Formula  Symmetry  Functional  Remark  net magnetic moment μ [Bohr magnetons per atom]
VFe14Al  Cmmm  r2SCAN  -  2.10
Ge5Te6  P-31c  r2SCAN  -  0.00
Ag7MgCd4Ge4S16  P1  r2SCANh  -  0.00
Na6CuGe2  R-3m  r2SCAN  -  0.00
InSbTe3  P21/m  r2SCAN+rVV10  -  0.00
Hg(SH)Br  P63mc  r2SCAN+rVV10  -  0.00
antiperovskite La3InN  Pm-3m  r2SCAN+rVV10  -  0.00
Zr8C3N4  C2/m  r2SCAN  -  0.00
Zr4Al2S  C2/m  r2SCAN  -  0.00
CsGaSe2-mC16  -  r2SCAN+rVV10  -  0.00
CdAsP  I212121  HSE06+D3  -  0.00
MgZn2Se3  Cc  HSE06  -  0.00
CdCN2  R-3m  HSE06  -  0.00
Sr16Sc7ZrW8O48  P1  r2SCAN+U  the magnetic order is undecided  0.06
Sc4Zr2Co2N  C2/m  r2SCAN  -  0.00
Th2ZnGa3  Fmmm  PBEsol  -  0.00